Simulation summary

When FeV2S6 (iron vanadium sulfide) in C2/m, monoclinic is calculated with DFT (LDA), the theoretical electronic band gap is 0.0 eV.

We ran hybrid DFT (HSE06) on MnBSi in P21/m, monoclinic and found that its theoretical electronic band gap is 0.0 eV.

We ran MACE-MPA-0 (machine-learned potential) on AlW8 intermetallic in I4/mmm, tetragonal and found that its incompressibility is 304 GPa.

When ZnHg2S2Se in C2 is calculated with DFT (LDA), the theoretical electronic band gap is 0.8 eV.